Calculated properties

[HSE06] Ga₂In₂S₂SeTe (Pm) (remark: doubtful: it includes the strain energy of another functional's geometry): excess enthalpy over a mechanical mixture of Pmn21 InGaSSe and Pmn21 InGaSTe = 7.629 meV atom⁻¹